PW6B95-D3(BJ)//ωB97X-D3(BJ) predicts that the vapor-phase abstraction reaction of SnCl2 with hydrogen atoms producing SnCl and HCl has a ΔH_rxn at 298 K of -26.1 kJ mol⁻¹.
CCSD(T)//ωB97X-D3(BJ) predicts that NbBr5 + SiH2 → Nb(SiH2Br)Br4 (insertion, gas phase) (remark: the same calculation in ωB97M-V missed its lab check on transition metals' reaction enthalpies; the bond is only partly broken in the product) has a ΔH_rxn at 298 K of -234.0 kJ mol⁻¹.
r2SCAN-D4//PBE0-D3(BJ) predicts that the gas-phase reaction Al(CH3CH(CH2)CH3)2(N(CH3)2) → AlH(CH3CH(CH2)CH3)(N(CH3)2) + CH3C(CH2)CH3 (remark: the same calculation in ωB97M-V missed its lab check) has an enthalpy of reaction at 298 K of 104.2 kJ mol⁻¹.
PBE0-D3(BJ) predicts that the gas-phase reaction Ga(OiPr) → GaH + Me2CO (remark: not checked against measurements) has an enthalpy of reaction at 298 K of 182.3 kJ mol⁻¹ and an entropy of reaction at 298 K and 1 bar of 143 J/(mol K).